Q: What does DFT-r2SCAN give for NiAl2 (Immm)?
A: The theoretical density is 4.372 g/cm^3, the mean nearest-neighbour distance is 2.470 Å, the cell length a is 3.115 Å, the b lattice parameter is 4.224 Å, the unit-cell parameter c is 6.503 Å and the average distance from the Al site to its 6 nearest neighbors is 2.549 Å.

Task: estimate the DFT-r2SCAN result for Ti₃VNiZn (Imm2).
Answer: theoretical density 6.019 g/cm^3, mean nearest-neighbour distance 2.623 Å, cell length a 4.198 Å, b lattice parameter 4.201 Å, unit-cell parameter c 19.94 Å and average distance from Ti to its 12 nearest neighbors 2.789 Å